Calculated properties

With a mean-field microkinetic model on rev-vdW-DF2 (worse than guessing on published processes), we obtain for plasma-free ALD of Cu onto Cu(111) from [Cu{MeC(NMe)2}]2 and Si2H6, dosed in that order (doses: 10 Pa for 2 s then 100 Pa for 10 s, with 5 s purges, Me-amd: N,N'-dimethylacetamidinate) (remark: this model missed its lab check; the precursor already loosens a ligand as it lands; the model has no sink for the precursor's carbon, so any that stays limits growth; no growth of Cu, with solid Si favoured; that may be false, as this functional puts deposition too far uphill) a net Cu growth per cycle (100 °C) of 0.059 atoms/nm².